Computed values

At the PBEsol on HSE06 geometries level, a Rh dopant on an Al site in alpha-alumina (R3̄c) (charge +1, spin 1/2, about C1 symmetry, nucleus: O with 3 Al at 1.86 to 2.01 Å and 1 Rh at 1.94 Å, 1.94 Å from the atom with the most spin) shows a ¹⁷O isotropic hyperfine coupling constant of -4.73 MHz, an axial component of the ¹⁷O hyperfine tensor, (A∥ − A_iso)/2 of -13.6 MHz, a ¹⁷O NQCC of -4.37 MHz and a spin density integrated over the atom's Voronoi cell of 0.080 electrons.

According to r²SCAN on r²SCAN+rVV10 geometries, a surface Pd atom (bonded to H and 9 Pd; level with the adsorbate-free surface's top heavy atom; one of 2 alike) beside reacted B2H6 (split into B2H5 (on Pd) and H (on Pd)) on bare Pd(111) (coverage 0.95 per nm²) (remark: other products may be lower) has an initial-state Bader charge of Pd (no core hole) of 0.00 e and a Bader charge on core-ionised Pd, counting the hole's positive charge of 0.19 e.

At the r²SCAN on r²SCAN+rVV10 geometries level, a surface O atom (bonded to H and 2 La, and to In of the adsorbate; donating an H bond to O; 0.2 Å above the adsorbate-free surface's top heavy atom) beside the adsorbed product of the step O-H* + InMe3 → O-InMe2* + CH4 on (0001) face of hexagonal-phase La₂O₃ after hydroxylation, with OH at an areal density of 10.0 nm⁻² (at a coverage of 0.83/nm²) (remark: one of several forms of this termination; the surface is metastable, as it has a lower form; the product may have lower forms) shows an initial-state Bader charge of O (no core hole) of -1.38 e.

At the r2SCAN level, a Ga atom (bonded to 5 O; to 4 O without the defect; 3.71 Å from the defect) at interstitial H (charge -1; as a hydroxyl; nearest metals Zn at 2.4 Å, Ga at 2.5 Å, Ga at 2.6 Å, Zn at 2.7 Å and Ga at 3.0 Å) in a-GaZnO (Ga:Zn = 1:1) (remark: not checked against measurements; a learned potential made the glass; metals trap two of the electrons; includes a lasting rearrangement of the glass; without the cell's charged background, about 0.2 eV higher per unit of positive charge; with the core hole its sign may differ) shows an initial-state chemical shift of the Ga 1s binding energy from its mean in the defect-free film of 0.19 eV and a Ga 1s binding energy shift without final-state effects, relative to the same atom in the absence of the defect of 0.07 eV.